Simulation summary

When C2Ge5Si5 (space group Cm) (ε_[010] = +1.6%, uniaxial) is calculated with r2SCAN, the density of states within about 0.4 eV of the Fermi level is 0.102 states/eV per atom, the energy relative to the unstrained cell is 2.015 meV/atom and the uniaxial stress, positive in tension is 2.423 GPa. When HfZrTi2Si8 (space group Pm) (-0.8% biaxial strain in the (100) plane) is calculated with optB88-vdW, the density of states within about 0.4 eV of the Fermi level is 0.291 states/eV per atom. We ran BLYP on Al5NbTi6 (space group P2/m) and found that its density of states within about 0.4 eV of the Fermi level is 0.861 states/eV per atom. We ran r²SCAN+rVV10 on Br8C12N4S2 (space group C2/m) and found that its density of states within about 0.4 eV of the Fermi level is 0.243 states/eV per atom. When Co2InNi2U (space group P-4m2) is calculated with r2SCAN, the density of states within about 0.4 eV of the Fermi level is 1.071 states/eV per atom and the energy relative to the Imm2 order is -3.009 meV/atom. When TaW3S5Te3 (space group P3m1) (-1.5% biaxial strain in the (0001) plane) is calculated with rMS-RPBEl, the density of states within about 0.4 eV of the Fermi level is 0.237 states/eV per atom. We ran PBEsol on B2CZr (space group R-3m) (with the lattice vectors of UB2C) and found that its density of states within about 0.4 eV of the Fermi level is 0.313 states/eV per atom. When S7Sn3TeZr (space group P3m1) is calculated with LDA, the density of states within about 0.4 eV of the Fermi level is 0.173 states/eV per atom. When BiHf4Pt4Sb3 (space group Fmm2) is calculated with r²SCAN+rVV10, the density of states within about 0.4 eV of the Fermi level is 0.537 states/eV per atom. We ran r2SCAN on AuMnPd4 (space group P-1) and found that its density of states within about 0.4 eV of the Fermi level is 0.749 states/eV per atom and its largest spin moment on one atom is 4.317 μB. We ran PBEsol on CoHf15 (space group Cmmm) and found that its density of states within about 0.4 eV of the Fermi level is 1.403 states/eV per atom. When Pt5SSe8Te (space group P3m1) (under biaxial strain of +2.25% in the (0001) plane, other dimensions fixed) is calculated with vdW-DF2, the density of states within about 0.4 eV of the Fermi level is 0.281 states/eV per atom. When Co2Ni2RuSi10 (space group R3m) (-2.4% isotropic strain within the (0001) plane) is calculated with r2SCAN, the density of states within about 0.4 eV of the Fermi level is 0.237 states/eV per atom, the energy relative to the unstrained cell is 17.75 meV/atom and the mean in-plane stress, positive in tension is -9.372 GPa. When Cu7MgS5Se3 (space group P3m1) (+1.5% isotropic strain within the (0001) plane) is calculated with SOGGA, the density of states within about 0.4 eV of the Fermi level is 0.741 states/eV per atom, the energy relative to the unstrained cell is 2.140 meV/atom and the mean in-plane stress, positive in tension is 1.369 GPa. We ran LDA on Nb3GeO6 (space group P6322) and found that its density of states within about 0.4 eV of the Fermi level is 0.423 states/eV per atom. We ran PBEsol on Ti2Rh2Co2ZnAl (space group P-4m2) and found that its density of states within about 0.4 eV of the Fermi level is 0.605 states/eV per atom.